First-principles data

CaWO4(112) deposited on CeO2(111)
functional: r²SCAN+rVV10 with HSE06 band edges
valence band offset ΔEv (positive if lower in CeO2): -0.109 eV
conduction band offset ΔEc (positive if lower in CeO2): 1.99 eV

Lu3Si5 on Ge(110)
functional: r²SCAN with HSE06 band edges
electron Schottky barrier: 0.367 eV
hole Schottky barrier: 0.285 eV

Ag2ZnSiS4(010) covered by RhTe(10-11)
functional: r²SCAN+rVV10
shortest interatomic distance across the interface: 2.33 angstrom
interface dipole: -0.615 eV

Ir2P(111) contact on ZnO(0001)B, coincidence cell 2
functional: r²SCAN+rVV10 with HSE06 band edges
remark: this method failed a lab check: a barrier's change between two metals on one substrate
electron Schottky barrier: 0.323 eV
hole Schottky barrier: 2.20 eV

BeTe(110) deposited on cubic CdS(110)
functional: r²SCAN+rVV10 with HSE06 band edges
valence band offset ΔEv (positive if lower in CdS): 1.22 eV
conduction band offset ΔEc (positive if lower in CdS): 1.50 eV

BaAu2O4(100) covered by Ta(100), coincidence cell 2
functional: r²SCAN+rVV10
shortest interatomic distance across the interface: 1.90 angstrom
interface dipole: -1.07 eV

ScPt3(111) covered by YGa2(0001), coincidence cell 3
functional: r²SCAN+rVV10
work of interfacial separation: 3.42 J m-2
shortest interatomic distance across the interface: 2.69 angstrom
work function difference (YGa2 minus ScPt3): -1.48 eV

TeO3(0001) covered by YOF(0001)
functional: r²SCAN+rVV10
work of interfacial separation: 0.634 J m-2
shortest interatomic distance across the interface: 1.90 angstrom
interface dipole: -1.34 eV

Ga2AsP(100) [zincblende (110)] covered by ZrN(100)
functional: r²SCAN+rVV10
remark: this method failed a lab check: work of separation
work of interfacial separation: 1.27 J m-2

CoGe(001) contact on PdS2(001)
functional: r²SCAN+rVV10 with HSE06 band edges
remark: this method failed a lab check: a barrier's change between two metals on one substrate
electron Schottky barrier: 0.345 eV
hole Schottky barrier: 0.560 eV

YCu2Ge2(116) surface (space group I4/mmm, no. 139)
functional: DFT (r2SCAN)
work function φ: 4.03 eV

F-43m GaAs(110) on Cmcm Sr3Sn2O7(100), fit 2
functional: r²SCAN+rVV10
work of interfacial separation: 0.478 J m-2
shortest interatomic distance across the interface: 1.89 angstrom
interface dipole: 2.07 eV

XeF3(10-1) covered by hexagonal C(0001)
functional: r²SCAN+rVV10
remark: this method failed a lab check: work of separation
work of interfacial separation: 0.171 J m-2

Fm-3m Al(100) on I-4 ZnIn2Se4(100)
functional: r²SCAN+rVV10 with HSE06 band edges
remark: this method failed a lab check: a barrier's change between two metals on one substrate
electron Schottky barrier: 0.433 eV
hole Schottky barrier: 1.38 eV

Fm-3m Au(100) on I4/m Ba2CaWO6(001)
functional: r²SCAN+rVV10 with HSE06 band edges
remark: this method failed a lab check: a barrier's change between two metals on one substrate
electron Schottky barrier: 1.52 eV
hole Schottky barrier: 2.73 eV

Fm-3m NaBr(100) on Imm2 SrSi6N8(100)
functional: r²SCAN+rVV10 with HSE06 band edges
valence band offset ΔEv (positive if lower in SrSi6N8): -0.503 eV
conduction band offset ΔEc (positive if lower in SrSi6N8): 0.393 eV